DFT results

Within LAK on r²SCAN geometries, GaP (space group F-43m) doped with 7.7×10²⁰ cm⁻³ In occupying 3.12% of the Ga sublattice (periodic dopants in charge state q = 0, undoped lattice parameters from r2SCAN, w/o SOC) (remark: not checked against measurements) is found to have a shift of the valence band maximum on doping, referenced to the host atomic cores of 0.015 eV, a spectral weight retained by the valence band edge of 99 %, an In contribution to the valence band maximum of 1.3 %, a change in CBM energy due to doping, with the host atom cores as reference of 0.021 eV, an unfolded weight at the conduction band edge E_c of 97 % and a percentage contribution of indium to the conduction band minimum (CBM) of 1.8 %.

Within rev-vdW-DF2, CH3CH(CH3)NC(CH)NCH(CH3)CH3 on the Co/Si-terminated (110) surface of CoSi2 is found to have a d(C_ads–Si_surf), shortest of 1.87 Å, a d(C_ads–Co_surf), shortest of 2.06 Å, a d(H_ads–Co_surf), shortest of 1.79 Å, a d(N_ads–Si_surf), shortest of 1.88 Å, a d(N_ads–Co_surf), shortest of 2.07 Å and an intra-adsorbate C–H bond length of 1.16 Å.